DFT results

1. Fe5Al6 (space group Immm), +0.5% biaxial strain in the (010) plane: EAM (force field) atomic volume 14.7 A^3/atom
2. Ca4As2HBr (space group R-3m, #166): r2SCAN calculated minimum direct band gap 2.060 eV
3. BiEu2Sb2 (space group Immm, #71): PET-OMat-S (machine-learned potential) Hill-averaged shear modulus GH 18.54 GPa, E_Hill 48.18 GPa, Poisson's ratio (Hill) 0.299, vL (polycrystal) 2.874 km s⁻¹, transverse wave speed cT in a polycrystalline solid 1.538 km s⁻¹, θD from the mean sound velocity 161.0 K
4. Zn2Ag5Al (space group I4/mmm, #139): PET-OMAD-S (machine-learned potential) lowest zone-center optical phonon frequency (negative if imaginary) -38.55 cm-1
5. BaPtNiAl5 (space group Imm2): PBEsol enthalpy of formation -0.64 eV/atom
6. NaAc2OsSe6 (space group Fm-3m): TPSS (remark: doubtful: it includes the strain energy of another functional's geometry) enthalpy of formation -0.95 eV/atom
7. AlGaBAs3 (space group Cm, #8): PBEsol enthalpy of formation -0.15 eV/atom
8. montroydite (HgO) (space group Pnma): GLLB-SC calculated band gap Eg 2.58 eV [measured: band gap = 1.9 eV (montroydite)]
9. Fe3Co3Pd2 (space group P4mm), at 6 GPa: PBEsol magnetization M 1.73 μ_B/atom
10. BiSrCs (space group P4/nmm, #129), under an applied pressure of 2 GPa: LDA atomic volume 41.7 A^3/atom
11. SnMnTlKI6 (space group R3, #146): PBEsol enthalpy of formation -0.82 eV/atom
12. Rh2YMgSi2 (space group P-3m1, #164): r²SCAN+SOC average DOS within approximately ±0.2 eV of the Fermi level 0.391 states/eV per atom